## Na3Li3CdBr8 in C2/m
SevenNet-l3i5+D3(BJ) (machine-learned potential) results
VRH shear modulus G: 13.04 GPa
Hill-averaged Young's modulus: 33.08 GPa
maximum zone-centre phonon frequency ω_max of the modelled cell: 273.0 cm^-1
energy of mixing ΔE_mix (reference states: Na6CdBr8 and Li6CdBr8, both in space group Fm-3m): 15.03 meV atom⁻¹